Task: estimate the ωB97X-D3(BJ) result for gaseous Rh(C2H5)(CO)4.
Answer: dipole moment 0.24 D

Task: estimate the ωB97X-D3(BJ) result for gaseous Re(SiHCl2)Cl4.
Answer: dipole moment 2.49 D

Q: What does ωB97X-D3(BJ) give for gaseous Al(NH2)3?
A: The dipole moment is 0.00 D.

Q: What does PBE0-D3(BJ) give for gaseous Os(CO)4?
A: The dipole moment is 0.00 D.

Q: What does ωB97X-D3(BJ) give for gaseous Nb(OH)2F3?
A: The dipole moment is 2.95 D.

Q: What does ωB97X-D3(BJ) give for gaseous Nb(N(CH3)2)4I?
A: The dipole moment is 5.27 D.

Q: What does ωB97X-D3(BJ) give for gaseous CH3Si(CH3)2PH2?
A: The dipole moment is 1.64 D.

Q: What does rev-vdW-DF2 give for gaseous AgC10H17N2, the monomer of Ag4(C10H17N2)4 (C10H17N2 has SMILES CC1(C)CC2CC(C)(C)[N-]C2=N1) (from the crystal with space group Fddd, 2 formula units per primitive cell, an ordered model of a disordered crystal)?
A: The dipole moment is 2.59 D and the lowest harmonic wavenumber is 34 cm-1.

Task: estimate the ωB97X-D3(BJ) result for gaseous Nb(CH2)(CH3)2Cl2 (remark: a species has a lower, rearranged form).
Answer: dipole moment 0.62 D

Q: What does ωB97M-V without VV10//ωB97X-D3(BJ) give for gaseous PMe2(SiMe3) (name: dimethyl(trimethylsilyl)phosphine)?
A: The dipole moment is 1.27 D.

Task: estimate the ωB97X-D3(BJ) result for gaseous Sb(N(CH3)2)2(CH3O).
Answer: dipole moment 1.61 D

Task: estimate the rev-vdW-DF2 result for gaseous Ag3(C5HF6N2)3 (C5HF6N2 has SMILES FC(F)(F)c1cc(C(F)(F)F)[n-]n1) (from the crystal with space group P-1, Z = 2 per primitive cell, ordered model of the disordered structure).
Answer: dipole moment 0.07 D and mean Ag-N bond length 2.065 Å